{"compound": "Ti4Fe3Co (11-20) surface", "space_group": "R-3m", "method": "r2SCAN", "surface energy [J m⁻²]": 2.4}
{"compound": "Nb3W2Si3C (111) surface", "space_group": "P4/mmm", "method": "r2SCAN+rVV10", "surface energy [J m⁻²]": 1.9}
{"compound": "Pd3Cu2Au4Sn (001) surface", "space_group": "Pmmm", "method": "r2SCAN+rVV10", "surface energy [J m⁻²]": 1.4}
{"compound": "VO(NO3)3 (11-1) surface", "space_group": "P21/c", "method": "r2SCAN+rVV10", "surface energy [J m⁻²]": 0.1}
{"compound": "Bi3O3(AsO4)", "space_group": "R3m", "system": "(11-20) facet", "method": "r2SCAN", "surface energy [J m⁻²]": 0.4}
{"compound": "distorted-rutile niobium(IV) oxide (100) surface", "space_group": "I41/a", "method": "r2SCAN", "surface energy [J m⁻²]": 1.0}
{"compound": "nickel dinitrate (Ni(NO3)2)", "space_group": "P21/c", "system": "(110) facet", "method": "r2SCAN+U+rVV10", "surface energy [J m⁻²]": 0.5}
{"compound": "TaFeIr2Al2 (10-10) surface", "space_group": "P-3m1", "method": "r2SCAN", "surface energy [J m⁻²]": 2.3}
{"compound": "Ca8Ga12O25(O2)", "space_group": "Amm2", "system": "(311) facet", "method": "r2SCAN", "surface energy [J m⁻²]": 1.1}
{"compound": "NaNi2CoO6 (001) surface", "space_group": "P2/m", "system": "no spin", "method": "r2SCAN+U+rVV10", "surface energy [J m⁻²]": 0.3}
{"compound": "RbBa2Sr2Ca2H5S4 (110) surface", "space_group": "Ccce", "method": "r2SCAN", "surface energy [J m⁻²]": 0.5}
{"compound": "Ba8Ga3 (010) surface", "space_group": "P-1", "method": "PBEsol", "remark": "perhaps lowered by a distortion", "surface energy [J m⁻²]": 0.4}